Ag6Al (001) surface (space group No. 12), d_slab = 18.8 Å | LDA (VWN) | calculated band-gap energy 0.00 eV
Mg3Pt2Au (space group No. 123), Mg_Au^0, 54-atom cell, chemical potentials of the pure elements | PBEsol | defect formation energy 0.85 eV
Sc2In3AlN6 (space group No. 157) | PBEsol | static εr 12.3
BaPtGa3 (space group I4mm), (100) surface, 13.4 Å film | HSE06 | work function φ 3.45 eV